{"compound": "GdCu2In", "space_group": "Fm-3m, #225", "method": "DFT-PBE", "bulk modulus B_0 [GPa]": 81}
{"compound": "MnPtGa4", "space_group": "P42/mmc, #131", "method": "DFT (r2SCAN)", "formation energy [eV/atom]": -0.30}
{"compound": "VOF", "space_group": "Pnma, #62", "method": "r²SCAN+U", "formation energy [eV/atom]": -2.82}
{"compound": "CuP2O6", "space_group": "C2/c, #15", "method": "DFT-PBEsol", "remark": "the magnetic order is undecided", "net spin moment [Bohr magnetons per atom]": 0.11}
{"compound": "Sr2InMoO6", "space_group": "P21/c, #14", "method": "r²SCAN+U", "highest magnetic moment on any atom [μ_B]": 0.53, "μ_0M_s [T]": 0.09, "magnetic energy difference ΔE = E_other − E_FM (lowest-energy other order) [meV per magnetic atom]": 1}
{"compound": "Ca2MnAs2", "space_group": "Ibam, #72", "method": "DFT (r2SCAN)", "crystal density [g/cm3]": 3.94, "energy relative to the most stable decomposition products [meV atom⁻¹]": -26, "cohesive energy [eV/atom]": 3.80}
{"compound": "Ag2PdBr6", "space_group": "R-3, #148", "method": "r²SCAN+rVV10", "crystal density [g/cm3]": 5.77, "energy relative to the most stable decomposition products [meV atom⁻¹]": -14, "cohesive energy [eV/atom]": 2.56}
{"compound": "FeCoSi", "space_group": "Pnma", "method": "DFT-PBE", "average volume per atom [Å^3/atom]": 11.0}
{"compound": "ZrTeSe", "space_group": "P3m1, #156", "method": "hybrid DFT (HSE06)", "calculated lowest direct bandgap [eV]": 0.97}
{"compound": "Na4P2O7", "space_group": "P1", "method": "DFT (r2SCAN)", "calculated band gap [eV]": 5.27}
{"compound": "Li5CuO3", "space_group": "Cccm, #66", "method": "hybrid DFT (HSE06)", "calculated band gap [eV]": 3.27}
{"compound": "NaCaN4", "space_group": "I41/amd, #141", "method": "r²SCAN+rVV10", "formation energy [eV/atom]": -0.41}
{"compound": "La2Fe2Co12Cu3", "space_group": "R3m, #160", "method": "DFT (r2SCAN)", "net spin moment [Bohr magnetons per atom]": 1.31}
{"compound": "NpB2O6", "space_group": "C2", "method": "hybrid DFT (HSE06)", "calculated lowest direct bandgap [eV]": 3.66}
{"compound": "KLi5S3", "space_group": "C2/m, #12", "method": "DFT-PBE", "formation energy [eV/atom]": -1.25}
{"compound": "Y3Cu4Sn4", "space_group": "Immm, #71", "method": "DFT (r2SCAN)", "calculated band gap [eV]": 0.00}